DFT results

| Crystal | Case | Theory | Remark | Result |
|---|---|---|---|---|
| α-cristobalite SiO2(101) with 4.9 single silanols per nm² | reaction O-Cu(dmap)* + H2 → O-CuH* + Hdmap (co-reactant's ligand exchange; following O-H* + Cu(dmap)2 → O-Cu(dmap)* + Hdmap; the grafted Cu is bonded to one O and one OH of the surface; dmap = 1-dimethylamino-2-propoxo), 1.63 nm² cell | r²SCAN+rVV10 | the reference surface relaxed to a lower form | H-O distance at the transition state (a bond that the reaction forms) 1.21 Å; Cu-H distance at the transition state (a bond that the reaction forms) 1.72 Å; H-H distance at the transition state (a bond that the reaction breaks) 1.07 Å; Cu-O distance at the transition state (a bond that the reaction breaks) 1.98 Å; Cu-N distance at the transition state (a bond that the reaction breaks) 2.08 Å; lower bound on the transition state's imaginary frequency 1223 cm-1 |
| hydroxylated α-Al2O3(0001) surface bearing 15.3 bridging OH per nm² | reaction O-H* + O-Al(OMe)2* → (O)2Al(OMe)* + MeOH (later ligand exchange; following O-H* + Al(OMe)3 → O-Al(OMe)2* + MeOH; the grafted Al is bonded to one O and two OH of the surface), calculated in a cell of 1.37 square nanometers | r²SCAN+rVV10 | - | H-O distance at the transition state (a bond that the reaction forms) 1.16 Å; O-H distance at the transition state (a bond that the reaction breaks) 1.27 Å; Al-O distance at the transition state (a bond that the reaction breaks) 1.95 Å; lower bound on the transition state's imaginary frequency 618 cm-1 |
| hydroxylated monoclinic-phase HfO2(-111) at 2.3 terminal plus 2.3 bridging OH per nm² | reaction O-H* + O-Mg(OH)* → (O)2Mg* + H2O (condensation; following O-H* + MgCp2 → O-Mg(C5H5)* + CpH and then O-Mg(C5H5)* + H2O → O-Mg(OH)* + CpH; the grafted Mg is bonded to two O and one OH of the surface), calculated in a cell of 1.31 square nanometers | r²SCAN+rVV10 | - | H-O distance at the transition state (a bond that the reaction forms) 1.15 Å; O-H distance at the transition state (a bond that the reaction breaks) 1.31 Å; Hf-O distance at the transition state (a bond that the reaction breaks) 5.42 Å; Mg-O distance at the transition state (a bond that the reaction breaks) 1.97 Å; lower bound on the transition state's imaginary frequency 595 cm-1 |
| hydroxylated h-La2O3(0001) with 10.0 OH/nm² | reaction OH* + H2O2 → OOH* + H2O (surface group's replacement), cell cross-section 1.20 nm² parallel to the surface | r²SCAN+rVV10 | - | H-O distance at the transition state (a bond that the reaction forms) 1.17 Å; La-O distance at the transition state (a bond that the reaction forms) 2.71 Å; O-H distance at the transition state (a bond that the reaction breaks) 1.25 Å; La-O distance at the transition state (a bond that the reaction breaks, shorter of two) 2.57 Å; La-O distance at the transition state (a bond that the reaction breaks, longer of two) 2.83 Å; lower bound on the transition state's imaginary frequency 104 cm-1 |